Ca2BN2F(001) surface [#62], 5.0 Å thick / HISS (remark: doubtful: it includes the strain energy of another functional's geometry) / surface energy 1.2 J/m2
KAu3Sn3(100) surface [#59], 11.6 Å thick / PET-OMAD-S (machine-learned potential) / surface energy 0.5 J/m2
Ba2YO3F(100) surface [#129], 6.5 Å thick / DFT (PBEsol) / surface energy 0.7 J/m2
Ta2Pt(101) surface [#140], 12.0 Å thick / EAM (force field) / surface energy 2.0 J/m2